| Formula | Case | Functional | Remark | Length of the newly formed Si–Cl bond in the product [angstrom] | Length of the newly formed N–H bond in the product [angstrom] |
|---|---|---|---|---|---|
| a-Si₃N₄ (NH₂ areal density = 4.3 nm⁻², NH areal density = 4.3 nm⁻²) | etch step (*N)2SiF2 + HCl(g) → (*N)SiClF2 + *NH (HCl breaking the Si-N back bond; once the site has reacted with 1 HF), at the Si that starts bonded to F at 1.59, F at 1.60, N at 1.71 and N at 1.73 Å, whose 1.71 Å bond breaks, 1.16 nm² cell | r²SCAN+rVV10 | its edge-sharing tetrahedra may be unusually reactive; one patch of a glass that a learned potential made; one site of one small amorphous model; the surface is metastable, as it has a lower form | 2.04 | 1.01 |